DFT results

Formula, Symmetry, Case, Theory, Surface energy [J/m^2]
PaCsO3, Pm-3m, (310) surface, r²SCAN, 0.80
P2Te2O9, Cc, (010) surface, r²SCAN, 0.77
pyrite-type platinum dibismuthide, Pa-3, (210) surface, r²SCAN, 0.69
Cu3IrLa2, R-3m, (01-12) surface, r²SCAN, 1.01